DFT results

Task: estimate the r2SCAN+D4 result for CuGe2ICl2 in P-3m1.
Answer: ΔH<sub>f</sub> -0.50 eV per atom

Q: What does r2SCAN give for Ti<sub>3</sub>AsSe<sub>3</sub> in P6<sub>3</sub>/m?
A: The ΔH<sub>f</sub> is -1.28 eV per atom.

Task: estimate the r2SCAN+D4 result for NbSBr<sub>2</sub> in C2.
Answer: ΔH<sub>f</sub> -1.00 eV per atom

Task: estimate the r2SCAN result for CrB-type ThRu.
Answer: ΔH<sub>f</sub> -0.54 eV per atom
Experiment gives ThRu (Cmcm) a formation enthalpy of -121.8 kJ/mol (orthorhombic, 298 K).

Q: What does r2SCAN+rVV10 give for BaI<sub>3</sub>Br<sub>3</sub> in Fmm2?
A: The ΔH<sub>f</sub> is -1.01 eV per atom.

Task: estimate the r2SCAN+rVV10 result for Ba<sub>2</sub>CaBr<sub>3</sub>Cl<sub>3</sub> in P-62m.
Answer: ΔH<sub>f</sub> -2.65 eV per atom

Q: What does r2SCAN give for Na<sub>13</sub>Ca<sub>3</sub>C<sub>2</sub>P<sub>2</sub> in P4/mmm?
A: The ΔH<sub>f</sub> is -0.21 eV per atom.

Task: estimate the r2SCAN result for lead(II) oxide in P6<sub>3</sub>/mmc.
Answer: ΔH<sub>f</sub> -0.90 eV per atom
In experiments on PbO (phase not stated), the formation enthalpy is -1.1262 eV/atom (298.15 K).